Calculations on an O atom (bonded to 1 In, 1 Ga and 1 Zn at 1.81 to 2.06 Å) in low-density a-InGaZnO4 model with ρ = 5.24 g·cm⁻³ (defect-free, quenched sample 6) with r2SCAN with semicore states (remark: such values missed their lab check; a learned potential made the glass) yield a C_Q (e²qQ/h) of ¹⁷O of 4.44 MHz.